Computed values

| compound | system | theory | remark | result |
|---|---|---|---|---|
| bare (0001) face of ruthenium | reaction HfCp(NMe2)3 → C11H22HfN3* + H* (by C-H scission; HfCp(NMe2)3 = (cyclopentadienyl)tris(dimethylamido)hafnium) at a full inhibitor layer of butyl(dimethylamino)dimethylsilane (bound by SiMe2(nBu)(NMe2) → SiC8H20N* + ½ H2; 1.9 per nm²), 1.57 nm² supercell, gas pressure 10 Pa | transition-state theory on optB88-vdW//r2SCAN+rVV10 | not checked against measurements; the inhibitors move aside, over an unknown barrier; with estimated vibrations | Arrhenius activation energy of the surface reaction starting from the adsorbed state at 250 °C 1.15 eV; common logarithm of the forward reaction rate coefficient (per second, from the adsorbed state) at 250 °C -2.7; log10 of the reaction probability at 250 °C -13.0 |
| bare (110) face of tungsten | reaction [C2H3O2]* + Hf(MeCp)2Me2 → Me* + [C2H3O2]Hf(MeCp)2Me* (Hf(MeCp)2Me2 = dimethylbis(methylcyclopentadienyl)hafnium) at a full inhibitor layer of acetic acid (bound by AcOH → C2H3O2* + ½ H2; 7.4 per nm²), less one molecule per cell,, 1.48 nm² supercell, gas pressure 10 Pa | transition-state theory on rev-vdW-DF2//r2SCAN+rVV10 | not checked against measurements; from a constrained structure, not a true saddle; its electronic state is in doubt; the final products' energy is unknown; with estimated vibrations | log10 of the site-normalised net rate (s⁻¹) at 150 °C, parallel reactions not considered -50.0; log10 of the site-normalised net rate (s⁻¹) at 250 °C, parallel reactions not considered -41.0; log10 of the site-normalised net rate (s⁻¹) at 350 °C, parallel reactions not considered -35.0 |
| amorphous HfO2 with 6.7 OH per nm² | tetrakis(dimethylamido)hafnium adsorbed on a full inhibitor layer of octylphosphonic acid (bound by OctPO3H2 + OH* → PC8H17O3* + H* + H2O; 5.0 per nm²), less one molecule per cell,, 1.19 nm² cell | transition-state theory on rev-vdW-DF2//r2SCAN+rVV10 | not checked against measurements; one patch of a glass that a learned potential made; the reference layer relaxed to a lower form; with estimated vibrations | common logarithm of k_des in s⁻¹ for the molecularly adsorbed species leaving intact at 150 °C 12.4 |
| amorphous MoO₃ surface bearing 4.1 OH groups per square nanometer, a model of the native oxide on Mo metal | reaction Ru(EtCp)2 → C14H17Ru* + H* (by C-H scission; Ru(EtCp)2 = bis(ethylcyclopentadienyl)ruthenium) at a full inhibitor layer of pyridine (bound by pyridine → C5H4N* + H*; 2.0 per nm²), 1.46 nm² supercell, gas pressure 10 Pa | transition-state theory on optB88-vdW//r2SCAN+rVV10 | not checked against measurements; a higher saddle may lie on the way; a structure isn't fully relaxed; from a constrained structure, not a true saddle; its electronic state is in doubt; one patch of a glass that a learned potential made; the product can fall back, so it assumes a further step that takes 1 s; with estimated vibrations | log10 of the site-normalised net rate (s⁻¹) at 150 °C, parallel reactions not considered -30.7; log10 of the site-normalised net rate (s⁻¹) at 250 °C, parallel reactions not considered -25.5; log10 of the site-normalised net rate (s⁻¹) at 350 °C, parallel reactions not considered -23.6 |
| bare (110) face of molybdenum | (tert-butylimido)tris(dimethylamido)tantalum adsorbed on a full inhibitor layer of (dimethylamino)trimethylsilane (bound by SiMe3(NMe2) → SiC5H14N* + ½ H2; 2.0 per nm²), less one molecule per cell,, 1.54 nm² surface unit cell | r2SCAN+rVV10 | not checked against measurements | molecular adsorption energy (negative if bound) -2.63 eV |
| bare TiN(100) | reaction RuCpEt(CO)2 → Ru(C5H5)Et(CO)* + CO* (RuCpEt(CO)2 = dicarbonyl(cyclopentadienyl)(ethyl)ruthenium) at a full inhibitor layer of butanethiol (bound by BuSH → C4H9S* + ½ H2; 5.6 per nm²), 1.78 nm² cell, gas at 10 Pa | transition-state theory on r2SCAN+rVV10 | not checked against measurements; a structure isn't fully relaxed; from a constrained structure, not a true saddle; its electronic state is in doubt; other bonds change too; the reference layer relaxed to a lower form; with estimated vibrations | lg(A/s⁻¹) for the forward reaction of the adsorbed reactant, T = 250 °C 12.0; common logarithm of the forward reaction rate coefficient (per second, from the adsorbed state) at 250 °C -39.8 |
| product state of O-H* + RuCp2 → O-Ru(C₅H₅)* + CpH on amorphous Al₂O₃ with 7.2 OH per nm² | reaction Ru(C5H5)* + H2 → RuH(C5H5)* + H* (with that H on an atom that held the fragment), 1.11 nm² supercell, gas pressure 10 Pa | transition-state theory on ωB97M-V//r2SCAN+rVV10 | not checked against measurements; one patch of a glass that a learned potential made; the slab has a lower form | log10(k_−1/s⁻¹) for the reverse step at 250 °C 6.6 |
| bare Cu(111) | reaction C12H28NSi* + H2O → SiMe2(nOct)(NMe2) + OH* at a full inhibitor layer of (dimethylamino)dimethyl(octyl)silane (bound by SiMe2(nOct)(NMe2) → SiC12H28N* + ½ H2; 1.3 per nm²), 1.48 nm² cell | rev-vdW-DF2//r2SCAN+rVV10 | r2SCAN+rVV10 missed its lab check on layers' densities and losses; crowded by its periodic images | ΔE‡ (from the adsorbed state) 0.99 eV; ETS relative to the separated reactants 0.70 eV |
| amorphous SiO2 with 4.1 OH per nm² | reaction O-H* + Ru(EtCp)2 → O-Ru(EtCp)* + EtCpH (Ru(EtCp)2 = bis(ethylcyclopentadienyl)ruthenium) at a full inhibitor layer of (tert-butyl)(dimethylamino)dimethylsilane (bound by SiMe2(tBu)(NMe2) + H* → SiC6H15* + C2H7N; 2.1 per nm²), 1.45 nm² cell | HSE06-D3(BJ)//r2SCAN+rVV10 | not checked against measurements; one patch of a glass that a learned potential made; the slab has a lower form | ΔE_rxn (separated reactants → adsorbed products) 1.83 eV |
| amorphous Si3N4 with 4.3 F and 4.3 NH per nm² | reaction F* + Hf(OtBu)4 → OtBu* + HfF(OtBu)3 (Hf(OtBu)4 = tetrakis(tert-butoxo)hafnium), 1.16 nm² cell | optB88-vdW//r2SCAN+rVV10 | not checked against measurements; its edge-sharing tetrahedra may be unusually reactive; one patch of a glass that a learned potential made; the slab has a lower form | ΔE_rxn (separated reactants → adsorbed products) -1.98 eV; overall energy change of reaction from isolated reactants to isolated products -0.38 eV; energy required to desorb the gaseous product 1.61 eV |
| bare cubic TaN(100), distorted | reaction C4H12NSi* → CH3* + C3H9NSi* at a full inhibitor layer of bis(dimethylamino)dimethylsilane (bound by SiMe2(NMe2)2 → SiC4H12N* + C2H6N*; 1.3 per nm²), 1.54 nm² surface unit cell | r2SCAN+rVV10 | this method missed its lab check on layers' densities and losses; a structure isn't fully relaxed; its electronic state is in doubt; the ideal slab's distortion is peculiar to this cell | activation energy (E_act) 1.56 eV |
| bare Pt(111) | reaction Hf(MeCp)2Me(OMe) → C14H19HfO* + H* (by C-H scission; Hf(MeCp)2Me(OMe) = methoxo(methyl)bis(methylcyclopentadienyl)hafnium), 1.07 nm² cell | rev-vdW-DF2//r2SCAN+rVV10 | not checked against measurements; its electronic state is in doubt | ΔE_rxn (separated reactants → adsorbed products) -1.81 eV |
| (2×1)-reconstructed Si₀.₅Ge₀.₅(100) with each dimer atom capped by one Cl | reaction GeCl4 → GeCl3* + Cl* (opening one of the surface's Si-Ge bonds), 1.22 nm² surface unit cell | r2SCAN+rVV10 | one random arrangement of the alloy | Ge-Ge separation at the saddle point (bond formed in the reaction) 3.16 Å; dTS(Cl–Si) of the bond formed in the reaction 2.40 Å; dTS(Ge–Cl) of the bond cleaved in the reaction 2.30 Å; dTS(Ge–Si) of the bond cleaved in the reaction 3.32 Å; lower limit of the transition-state imaginary frequency 145 cm⁻¹; zero-point energy correction to the transition-state energy relative to the separated reactants -0.01 eV |
| native oxide of Co metal (wurtzite CoO(0001) model, 5.7 bridging OH groups per nm²) | reaction Mo(cht)(CO)3 → Mo(cht)(CO)2* + CO (Mo(cht)(CO)3 = tricarbonyl(cycloheptatriene)molybdenum), 1.40 nm² supercell, gas pressure 10 Pa | transition-state theory on r2SCAN+rVV10 | this method missed its lab check on sticking probabilities; an approximate top, which may be no true saddle; includes a rearrangement of the surface; the adsorbed molecule has a nearly broken bond; the saddle may be that of another motion | lg(A/s⁻¹) for the forward reaction of the adsorbed reactant, T = 250 °C 11.9; common logarithm of the forward reaction rate coefficient (per second, from the adsorbed state) at 250 °C 1.2 |
| bare Co(0001) versus amorphous SiO2 with 4.1 OH per nm² | initial uptake of trichloro(cyclopentadienyl)hafnium with no inhibitor, precursor at 10 Pa | transition-state theory on optB88-vdW//r2SCAN+rVV10 (no better than guessing on published processes) | r2SCAN+rVV10 missed its lab check on sticking probabilities; first steps on ideal surfaces, not a film's selectivity; one patch of a glass that a learned potential made; the slab has a lower form; this approach missed its lab check on selectivity; uptake on Co(0001) may be too high; uptake on SiO2 may be too low | log10[uptake rate on Co(0001) / uptake rate on SiO₂] at 150 °C 0.2; log10[uptake rate on Co(0001) / uptake rate on SiO₂] at 250 °C 1.0 |
| bare NiSi(010), in the setting Pnma, whose b is the shortest axis | reaction Ru(tmm)(CO)3 → Ru(tmm)(CO)2* + CO* (Ru(tmm)(CO)3 = tricarbonyl(trimethylenemethane)ruthenium) at a full inhibitor layer of butanethiol (bound by BuSH → C4H9S* + H*; 4.4 per nm²), less one molecule per cell,, 1.13 nm² cell, gas at 10 Pa | transition-state theory on r2SCAN+rVV10 | not checked against measurements; the reference layer relaxed to a lower form; the slab has a lower form; with estimated vibrations | Arrhenius activation energy of the surface reaction starting from the adsorbed state at 250 °C 2.14 eV; lg(A/s⁻¹) for the forward reaction of the adsorbed reactant, T = 250 °C 10.9; common logarithm of the forward reaction rate coefficient (per second, from the adsorbed state) at 250 °C -9.6; log10(k_−1/s⁻¹) for the reverse step at 250 °C -1.4; log10 of the one-way (forward) rate per site in s⁻¹ at 250 °C, with no reverse reaction -21.0 |